Simulation summary

compound  system  theory  remark  Al 2p3/2 BE (vs. E_vac of the adsorbate-free surface, one-point calibration to experiment) [eV]
hydroxylated α-Al2O3(0001) (15.3 bridging OH/nm²)  surface Al atom (bonded to 5 O; 1.4 Å below the adsorbate-free surface's top heavy atom) beside intact adsorbed BCl3, surface coverage 0.73 nm⁻²  HSE06 ΔSCF on r²SCAN+rVV10 geometries  its lab check passed, but had no case like this; its calibration, in a metal, may not carry over; a bond of the surface opens  77.92